FeZrTaO6 (space group P4_2nm) by G0W0 from r²SCAN => least direct gap within one spin by G0W0 from r2SCAN 3.51 eV, splitting of the conduction edge between the spins by G0W0 from r2SCAN 0.00 eV, band gap by G0W0 from r2SCAN 3.43 eV, splitting of the valence edge between the spins by G0W0 from r2SCAN 0.00 eV